Calculated properties

r²SCAN+rVV10 with HSE06 band edges gives Mg_{Bi} in rhombohedral dibismuth triselenide a charge-state transition level (0/-1) referenced to the VBM of 0.00 eV and a charge-state transition level (0/-1) under the CBM of 0.82 eV.
HSE06 predicts that interstitial K in K3AlAs2 (space group P-1) has a charge-state transition level (+1/0) referenced to the VBM of 1.12 eV and a charge-state transition level (+1/0) under the CBM of 0.03 eV.
r²SCAN with HSE06 band edges predicts that C_{P} in BeZnSi2P4 (space group I-4) has a charge-state transition level (0/-1) referenced to the VBM of 0.07 eV and a charge-state transition level (0/-1) under the CBM of 1.90 eV.
HSE06 gives a nearest-neighbor Mg_{Al}–N_{O} pair in theta-aluminum(III) oxide a charge-state transition level (-1/-2) referenced to the VBM of 3.41 eV and a charge-state transition level (-1/-2) under the CBM of 3.16 eV.